{"compound": "argon at the Σ3 (111)[1-10] symmetric tilt grain boundary in fcc copper", "system": "A = 0.66 nm² per solute", "method": "r2SCAN meta-GGA", "remark": "this method missed its lab check", "minimum segregation energy over all sites, relative to a substitutional site in bulk Cu (negative if bound) [eV]": 0.05}
{"compound": "Mo(110) with one threefold-site O atom per two top-layer Mo atoms (2×1 periodicity)", "system": "C atom (bonded to 2 H and 2 C; one of 2 alike) of intact adsorbed tricarbonyl(1,3-cyclohexadiene)ruthenium, adsorbate coverage of 0.89 per nm²", "method": "PBEsol ΔSCF on r2SCAN+rVV10 geometries", "remark": "not checked against measurements; a bond of the surface opens; the hole is probably overscreened in this small cell; a charge-transfer final state, so the main line may lie higher", "core-level C 1s binding-energy shift (relative to C bonded to 2 H and 2 C in gaseous Ru(chd)(CO)3, after adding the adsorbate-free surface's work function) [eV]": -0.32}
{"compound": "monoclinic HfO₂", "space_group": "P2₁/c", "system": "(Liᵢ–Mg_{Hf}) defect complex, charge 0, spin 1/2, about C1 symmetry, nucleus: O with 1 Li at 2.18 Å, 2 Hf at 2.18 to 2.25 Å and 1 Mg at 2.26 Å, with the most spin", "method": "r2SCAN on HSE06 geometries", "remark": "this charge is never the stable one; in a test radical the isotropic part was over 25% off the all-electron value", "isotropic ¹⁷O hyperfine constant A_iso [MHz]": -83.4, "A_dip(¹⁷O) (A∥ = A_iso + 2A_dip) [MHz]": -107}
{"compound": "amorphous InGaZnO₄ bearing 6.9 OH groups per square nanometer", "system": "surface O atom (bonded to H, and to Hf of the adsorbate; accepting an H bond from O, donating an H bond to O; 1.5 Å below the adsorbate-free surface's top heavy atom) beside the adsorbed product of the step O-H* + O-Hf(NMe2)3* → (O)2Hf(NMe2)2* + HNMe2 (earlier: Hf(NMe2)4 binds at O-H and loses NMe2 as HNMe2), adsorbate coverage of 0.86 per nm²", "method": "r2SCAN ΔSCF on r2SCAN+rVV10 geometries", "remark": "its lab check passed, but had no case like this; one small patch, and a learned potential made the glass; the surface is metastable, as it has a lower form; the product may have lower forms", "EB(O 1s) (adsorbate-free surface E_vac = 0, calibrated to one experimental line) [eV]": 535.22, "ΔBE(O 1s) vs. the substrate peak [eV]": 0.67, "O 1s initial-state shift vs. the substrate line [eV]": -0.29, "O 1s core-level shift from the substrate line (final-state part only) [eV]": 0.96}
{"compound": "monoclinic Ga₂O₃", "system": "(Sn_{Ga}–N_{O}) defect complex, charge +1, spin 1/2, on the Ga site with 6 O at a mean 2.00 Å and the O site with 3 Ga at a mean 1.87 Å, about Cs symmetry, nucleus: O with 3 Ga at 1.82 to 1.95 Å, 2.93 Å from the atom with the most spin, mean of 2 alike", "method": "PBEsol on HSE06 geometries", "isotropic ¹⁷O hyperfine constant A_iso [MHz]": -0.03, "A_dip(¹⁷O) (A∥ = A_iso + 2A_dip) [MHz]": -2.95, "¹⁷O quadrupolar coupling constant CQ [MHz]": 5.16, "integrated spin magnetization in the atom's Voronoi volume [electrons]": 0.016}
{"compound": "CuAu-I ordered InGaAs2", "space_group": "P-4m2", "system": "S on As's site next to interstitial H, In and Ga in alternate (001) planes (the real alloy is mostly random), charge 0, Cs symmetry, local vibrational mode: the 3rd highest of 5, a bend or wag of H across its bond to Ga", "method": "r2SCAN meta-GGA", "mode kinetic energy fraction on the defect H": 0.99, "angle of the mode eigenvector to the crystallographic c axis at the defect's hydrogen atom [deg]": 40}
{"compound": "OsAl", "space_group": "Pm-3m", "system": "vacancy-assisted Zn migration, occupying the Os lattice site, associated with a missing Os atom", "method": "r2SCAN meta-GGA", "remark": "this method missed its lab check; an upper bound", "Q at fixed vacancy concentration [eV]": 2.80}
{"compound": "uncovered (0001) face of ruthenium", "system": "band of the antisymmetric C-H stretch of CH3 bonded to three Ru (2 modes per cell) at the reacting site after the step NMe2* → NMe* + CH3* (earlier: NMe2 is adsorbed alone), 1.0 nm² supercell", "method": "r2SCAN+rVV10", "remark": "such values missed their lab check in r2SCAN+rVV10; the product may have lower forms", "ω_harm (intensity-weighted mean) [cm⁻¹]": 2843, "ν_anh (Morse estimate) [cm⁻¹]": 2697, "harmonic wavenumber with deuterium substituted for hydrogen [cm⁻¹]": 2098}
{"compound": "oxygen interstitial (O_i) in a-In-Ga-Zn-O with In:Ga:Zn = 5:1:6", "system": "site stable as a peroxide at charge 0, O coordinated by Zn (1.97 Å) and Zn (1.99 Å), its partner O by In (2.15 Å) and In (2.24 Å)", "method": "HISS", "remark": "a learned potential made the glass; not checked against measurements, and a related check on crystals missed; a single hole may be bound too weakly; one site in one model; includes a lasting rearrangement of the glass; a lower form of another sort isn't counted", "effective electron–electron correlation energy U [eV]": -1.74}
{"compound": "Zn₂SnO₄ (P₄₁₂₂) doped with 1.5×10^21 cm^-3 Ge on Sn sites (12.5% substitution)", "system": "periodic dopants in charge state q = 0, undoped lattice parameters from r2SCAN, w/o SOC", "method": "r2SCAN meta-GGA", "remark": "not checked against measurements", "free carriers per dopant in the host bands": 0.00}
{"compound": "breaking of the germanium-germanium bond in GeH(GeH₃)₂-GeH₃ (a molecular model of germanium) by the NH₂O⁻ ion in water", "system": "extra explicit H2O: 3, etchant: 1 mol/L, pathway: direct, no adduct", "method": "ωB97M-V/C-PCM//B3LYP-D4", "remark": "this method missed its lab check; no saddle was found, so a constrained structure stands in for it; in ωB97M-V/SMD it lies below a neighboring minimum, so is no barrier from that side", "TS1 Gibbs energy minus the sum of the isolated reactant Gibbs energies (Ge-O formation, Ge-Ge scission, T = 25 °C) [kJ/mol]": 71.7}
{"compound": "ZrSiO4", "space_group": "I41/amd", "system": "Ru on Si's site", "method": "DD-RSH-CAM", "remark": "less sure for a partly filled d or f shell", "E(2-/-) - E_VBM [eV]": 5.96, "E_CBM - E(2-/-) [eV]": 2.04, "E(3-/2-) - E_VBM [eV]": 6.81, "E_CBM - E(3-/2-) [eV]": 1.19}